First-principles data

the aqueous oxidation of the Si-H bond of Si(GeH3)3-H (a cluster model of SiGe) by H2O2 with HCl, 3 further explicit waters, etchant at 1 mol/L, its parts already together, one-step oxidation
functional: ωB97M-V/SMD//B3LYP-D4
remark: this method missed its lab check; probably too high, as this functional overestimates saddles with a long O-O bond
electronic energy of the transition state relative to the separated reactants (Si-O forms, H-O forms, Si-H breaks, O-O breaks and H transfer): 93.6 kJ/mol

the aqueous oxidation of the Ge-H bond of GeH3-H by peracetic acid with HF, 3 further explicit waters, etchant at 1 mol/L, its parts already together, one-step oxidation
functional: ωB97M-V/SMD//B3LYP-D4
remark: this method missed its lab check; probably too high, as this functional overestimates saddles with a long O-O bond
electronic energy of the transition state relative to the separated reactants (Ge-O forms, H-O forms, Ge-H breaks, O-O breaks and H transfer): 102.3 kJ/mol